{"compound": "tetragonal Ag₅Au₂", "space_group": "I4/mmm", "method": "EAM (force field)", "second-order elastic constant C44 [GPa]": 46.18, "Hill-averaged Poisson ratio": 0.375, "speed of sound (longitudinal, polycrystalline) [km/s]": 3.415, "aggregate shear-wave velocity VS [km/s]": 1.526, "elastic-constant Debye temperature TD [K]": 199.3}
{"compound": "HfZrCN", "space_group": "P4mm", "method": "PET-OMat-S (machine-learned potential)", "second-order elastic constant C44 [GPa]": 142.7, "Hill-averaged Poisson ratio": 0.221, "speed of sound (longitudinal, polycrystalline) [km/s]": 6.717, "aggregate shear-wave velocity VS [km/s]": 4.018, "elastic-constant Debye temperature TD [K]": 572.3}
{"compound": "rhombohedral Ga₂Al₅As₄Bi₃", "space_group": "R3m", "method": "DFT-PBEsol", "second-order elastic constant C44 [GPa]": 24.83, "Hill-averaged Poisson ratio": 0.282, "speed of sound (longitudinal, polycrystalline) [km/s]": 4.145, "aggregate shear-wave velocity VS [km/s]": 2.284, "elastic-constant Debye temperature TD [K]": 254.3}
{"compound": "tetragonal BaMoSe₄", "space_group": "I4₁/a", "method": "PET-MAD-S 1.6 (machine-learned potential)", "second-order elastic constant C44 [GPa]": 10.52, "Hill-averaged Poisson ratio": 0.385, "speed of sound (longitudinal, polycrystalline) [km/s]": 2.821, "aggregate shear-wave velocity VS [km/s]": 1.218, "elastic-constant Debye temperature TD [K]": 128.8}
{"compound": "Ti5ZnSi2", "space_group": "I4/mmm", "method": "PET-OMAD-S (machine-learned potential)", "second-order elastic constant C44 [GPa]": 76.12, "Hill-averaged Poisson ratio": 0.304, "speed of sound (longitudinal, polycrystalline) [km/s]": 6.077, "aggregate shear-wave velocity VS [km/s]": 3.225, "elastic-constant Debye temperature TD [K]": 436.9}
{"compound": "tetragonal YMn₂Ga₂", "space_group": "I4/mmm", "method": "MACE-MPA-0 (machine-learned potential)", "remark": "not the ground state", "second-order elastic constant C44 [GPa]": 53.28, "Hill-averaged Poisson ratio": 0.322}
{"compound": "tetragonal Cr₄Fe", "space_group": "I4/m", "method": "MACE-MPA-0 (machine-learned potential)", "second-order elastic constant C44 [GPa]": 103.1, "Hill-averaged Poisson ratio": 0.255, "speed of sound (longitudinal, polycrystalline) [km/s]": 6.690, "aggregate shear-wave velocity VS [km/s]": 3.837, "elastic-constant Debye temperature TD [K]": 559.0}
{"compound": "V8Ru3Pd", "space_group": "P4/mmm", "method": "DFT (r2SCAN)", "remark": "doubtful", "second-order elastic constant C44 [GPa]": 103.9, "Hill-averaged Poisson ratio": 0.304, "speed of sound (longitudinal, polycrystalline) [km/s]": 6.527, "aggregate shear-wave velocity VS [km/s]": 3.466, "elastic-constant Debye temperature TD [K]": 484.8}
{"compound": "tetragonal Co₅Ru₄", "space_group": "I4/mmm", "method": "PET-OMat-S (machine-learned potential)", "second-order elastic constant C44 [GPa]": 184.3, "Hill-averaged Poisson ratio": 0.203, "speed of sound (longitudinal, polycrystalline) [km/s]": 5.769, "aggregate shear-wave velocity VS [km/s]": 3.522, "elastic-constant Debye temperature TD [K]": 505.4}
{"compound": "CaWO4", "space_group": "I41/a", "method": "PET-OMat-S (machine-learned potential)", "second-order elastic constant C44 [GPa]": 22.29, "Hill-averaged Poisson ratio": 0.398, "speed of sound (longitudinal, polycrystalline) [km/s]": 4.018, "aggregate shear-wave velocity VS [km/s]": 1.656, "elastic-constant Debye temperature TD [K]": 233.9, "experimental value": "C44 = 33.5 GPa (tetragonal, single crystal, 298 K), Poisson's ratio = 0.293 (tetragonal, 295 K, Hill average of single-crystal elastic constants), longitudinal speed of sound = 4.616 km/s (tetragonal, 293 K, Hill average of single-crystal elastic constants), transverse speed of sound = 2.472 km/s (tetragonal, 293 K, Hill average of measured adiabatic single-crystal elastic constants), Debye temperature = 349.5 K (tetragonal, 293 K, from elastic constants, Hill average of single-crystal elastic constants)"}
{"compound": "tetragonal Ba₂LaSbO₆", "space_group": "P4/mmm", "method": "MACE-MPA-0 (machine-learned potential)", "second-order elastic constant C44 [GPa]": 34.00, "Hill-averaged Poisson ratio": 0.285, "speed of sound (longitudinal, polycrystalline) [km/s]": 5.256, "aggregate shear-wave velocity VS [km/s]": 2.881, "elastic-constant Debye temperature TD [K]": 370.9}
{"compound": "Pd9HfPb2", "space_group": "P-3m1", "method": "PET-OMat-S (machine-learned potential)", "second-order elastic constant C44 [GPa]": 47.30, "Hill-averaged Poisson ratio": 0.326, "speed of sound (longitudinal, polycrystalline) [km/s]": 4.005, "aggregate shear-wave velocity VS [km/s]": 2.033, "elastic-constant Debye temperature TD [K]": 264.0}
{"compound": "rhombohedral Ag₃TeSe₃Br", "space_group": "R3m", "method": "PET-OMat-S (machine-learned potential)", "second-order elastic constant C44 [GPa]": 8.52, "Hill-averaged Poisson ratio": 0.340, "speed of sound (longitudinal, polycrystalline) [km/s]": 2.852, "aggregate shear-wave velocity VS [km/s]": 1.405, "elastic-constant Debye temperature TD [K]": 151.8}
{"compound": "tetragonal Sc₅Rh₄Pd", "space_group": "P4/mmm", "method": "MACE-MPA-0 (machine-learned potential)", "second-order elastic constant C44 [GPa]": 50.39, "Hill-averaged Poisson ratio": 0.326, "speed of sound (longitudinal, polycrystalline) [km/s]": 5.177, "aggregate shear-wave velocity VS [km/s]": 2.631, "elastic-constant Debye temperature TD [K]": 341.0}
{"compound": "tetragonal MnFe₇", "space_group": "I4/mmm", "method": "MEAM (force field)", "second-order elastic constant C44 [GPa]": 115.7, "Hill-averaged Poisson ratio": 0.283, "speed of sound (longitudinal, polycrystalline) [km/s]": 5.927, "aggregate shear-wave velocity VS [km/s]": 3.259, "elastic-constant Debye temperature TD [K]": 475.4}
{"compound": "ScHf3C2S2", "space_group": "P3m1", "method": "MACE-MPA-0 (machine-learned potential)", "second-order elastic constant C44 [GPa]": 102.7, "Hill-averaged Poisson ratio": 0.224, "speed of sound (longitudinal, polycrystalline) [km/s]": 5.773, "aggregate shear-wave velocity VS [km/s]": 3.442, "elastic-constant Debye temperature TD [K]": 460.2}
{"compound": "tetragonal Ti₅Ta₄Cu", "space_group": "P4/mmm", "method": "MACE-MPA-0 (machine-learned potential)", "second-order elastic constant C44 [GPa]": 43.43, "Hill-averaged Poisson ratio": 0.442}
{"compound": "tetragonal Rb₂CaF₂I₂", "space_group": "I4/mmm", "method": "PET-MAD-S 1.6 (machine-learned potential)", "second-order elastic constant C44 [GPa]": 9.05, "Hill-averaged Poisson ratio": 0.223, "speed of sound (longitudinal, polycrystalline) [km/s]": 3.068, "aggregate shear-wave velocity VS [km/s]": 1.833, "elastic-constant Debye temperature TD [K]": 195.8}
{"compound": "tetragonal Sr₂Pd₄As₃Pb", "space_group": "P4̄m2", "method": "PET-MAD-S 1.6 (machine-learned potential)", "second-order elastic constant C44 [GPa]": 28.89, "Hill-averaged Poisson ratio": 0.355, "speed of sound (longitudinal, polycrystalline) [km/s]": 3.855, "aggregate shear-wave velocity VS [km/s]": 1.827, "elastic-constant Debye temperature TD [K]": 221.7}
{"compound": "cubic NiAl₂", "space_group": "Fm3̄m", "method": "DFT-PBEsol", "second-order elastic constant C44 [GPa]": 53.40, "Hill-averaged Poisson ratio": 0.302, "speed of sound (longitudinal, polycrystalline) [km/s]": 6.825, "aggregate shear-wave velocity VS [km/s]": 3.634, "elastic-constant Debye temperature TD [K]": 490.8}
{"compound": "hexagonal Mo₄GaPbC₂", "space_group": "P6̄m2", "method": "PET-MAD-S 1.6 (machine-learned potential)", "second-order elastic constant C44 [GPa]": 44.68, "Hill-averaged Poisson ratio": 0.353, "speed of sound (longitudinal, polycrystalline) [km/s]": 5.138, "aggregate shear-wave velocity VS [km/s]": 2.449, "elastic-constant Debye temperature TD [K]": 337.9}
{"compound": "trigonal LiTiSe₂", "space_group": "P3̄m1", "system": "under 4 GPa pressure", "method": "PET-OMat-S (machine-learned potential)", "second-order elastic constant C44 [GPa]": 46.31, "Hill-averaged Poisson ratio": 0.238, "speed of sound (longitudinal, polycrystalline) [km/s]": 4.888, "aggregate shear-wave velocity VS [km/s]": 2.867, "elastic-constant Debye temperature TD [K]": 365.4}
{"compound": "tetragonal Mg₆CdAl", "space_group": "P4/mmm", "method": "PET-OMAD-S (machine-learned potential)", "second-order elastic constant C44 [GPa]": 24.33, "Hill-averaged Poisson ratio": 0.303, "speed of sound (longitudinal, polycrystalline) [km/s]": 5.007, "aggregate shear-wave velocity VS [km/s]": 2.663, "elastic-constant Debye temperature TD [K]": 321.6}
{"compound": "V7Cu", "space_group": "I4/mmm", "method": "MACE-MPA-0 (machine-learned potential)", "second-order elastic constant C44 [GPa]": 42.67, "Hill-averaged Poisson ratio": 0.367, "speed of sound (longitudinal, polycrystalline) [km/s]": 5.738, "aggregate shear-wave velocity VS [km/s]": 2.631, "elastic-constant Debye temperature TD [K]": 374.5}
{"compound": "rhombohedral Ba₃In₄O₉", "space_group": "R32", "method": "SevenNet-l3i5 (machine-learned potential)", "second-order elastic constant C44 [GPa]": 24.91, "Hill-averaged Poisson ratio": 0.325, "speed of sound (longitudinal, polycrystalline) [km/s]": 4.930, "aggregate shear-wave velocity VS [km/s]": 2.512, "elastic-constant Debye temperature TD [K]": 331.8}
{"compound": "Ti2RuNiAs2", "space_group": "I-42d", "method": "MACE-MPA-0 (machine-learned potential)", "second-order elastic constant C44 [GPa]": 53.29, "Hill-averaged Poisson ratio": 0.360, "speed of sound (longitudinal, polycrystalline) [km/s]": 5.756, "aggregate shear-wave velocity VS [km/s]": 2.690, "elastic-constant Debye temperature TD [K]": 356.4}
{"compound": "trigonal Hg₆SSeTe₄", "space_group": "P3m1", "method": "Stillinger-Weber (force field)", "second-order elastic constant C44 [GPa]": 14.35, "Hill-averaged Poisson ratio": 0.348, "speed of sound (longitudinal, polycrystalline) [km/s]": 2.902, "aggregate shear-wave velocity VS [km/s]": 1.401, "elastic-constant Debye temperature TD [K]": 149.1}
{"compound": "BeHg3S4", "space_group": "P-43m", "method": "DFT-PBEsol", "second-order elastic constant C44 [GPa]": 32.22, "Hill-averaged Poisson ratio": 0.348, "speed of sound (longitudinal, polycrystalline) [km/s]": 3.761, "aggregate shear-wave velocity VS [km/s]": 1.815, "elastic-constant Debye temperature TD [K]": 216.5}
{"compound": "trigonal HfZrFe₄", "space_group": "P3̄m1", "method": "MACE-MPA-0 (machine-learned potential)", "second-order elastic constant C44 [GPa]": 52.22, "Hill-averaged Poisson ratio": 0.334, "speed of sound (longitudinal, polycrystalline) [km/s]": 4.992, "aggregate shear-wave velocity VS [km/s]": 2.490, "elastic-constant Debye temperature TD [K]": 341.3}
{"compound": "tetragonal Cu₃PSe₄", "space_group": "I4̄2m", "method": "DFT-PBEsol", "second-order elastic constant C44 [GPa]": 39.77, "Hill-averaged Poisson ratio": 0.333, "speed of sound (longitudinal, polycrystalline) [km/s]": 4.518, "aggregate shear-wave velocity VS [km/s]": 2.259, "elastic-constant Debye temperature TD [K]": 277.5}
{"compound": "MoCo7", "space_group": "P-6m2", "method": "SevenNet-l3i5 (machine-learned potential)", "second-order elastic constant C44 [GPa]": 77.89, "Hill-averaged Poisson ratio": 0.305, "speed of sound (longitudinal, polycrystalline) [km/s]": 5.729, "aggregate shear-wave velocity VS [km/s]": 3.035, "elastic-constant Debye temperature TD [K]": 452.0}
{"compound": "tetragonal Mg₃CdN₂O", "space_group": "P4/mmm", "method": "CHGNet 0.3.0 (machine-learned potential)", "second-order elastic constant C44 [GPa]": 18.70, "Hill-averaged Poisson ratio": 0.350, "speed of sound (longitudinal, polycrystalline) [km/s]": 5.847, "aggregate shear-wave velocity VS [km/s]": 2.810, "elastic-constant Debye temperature TD [K]": 411.0}